First-principles data

## tetragonal copper chromium selenide (Cu₄CrSe₄) in I4̄2m, tetragonal
r2SCAN meta-GGA results
mean Bader basin volume (Cu): 14.5 Å³
mean Bader basin volume (Cr): 11.4 Å³
mean Bader basin volume (Se): 26.4 Å³

## Ba3CaRe2O9 in P-3m1
HSE06 hybrid DFT results
calculated band gap: 1.0 eV

## K2VPN4 in I-4
r2SCAN meta-GGA results
electron mass (in the ab plane): 2.7 m_e
electron mass (along c): 2.5 m_e

## Co4AgGa5 in P4/mmm
r2SCAN meta-GGA results
interband ε2 (0.5 eV): 30
interband ε2 (0.75 eV): 27
interband ε2 (1 eV): 25
interband ε2 (1.25 eV): 25
interband ε2 (1.5 eV): 20
interband ε2 (2 eV): 17

## C14 FeBe2 in P63/mmc
r2SCAN meta-GGA results
mean Bader basin volume (Fe): 13.4 Å³
mean Bader basin volume (Be): 2.8 Å³

## hexagonal YNi₃Al₂ intermetallic in P6/mmm, hexagonal
r2SCAN meta-GGA results
bulk over shear modulus: 1.90
longitudinal sound speed: 6.22 km/s
transverse sound speed: 3.45 km/s
mean sound speed: 3.85 km/s
Debye temperature: 467 K
minimum lattice thermal conductivity: 1.2 W/(m K)

## tetragonal PdCuGa₂ intermetallic in P4/mmm, tetragonal
r2SCAN meta-GGA results
unscreened plasma energy of free electrons: 7.18 eV
lowest plasmon: 14.17 eV
plasmonic quality −ε1/ε2 at 633 nm: 0.76
sunlight absorbed by an opaque piece: 28 %
daylight through a 10 nm film: 23 %
width of hyperbolic range: 0.00 eV

## Ag3BiSe4 in C2/m
HSE06 hybrid DFT results
calculated band gap with spin-orbit coupling: 0.00 eV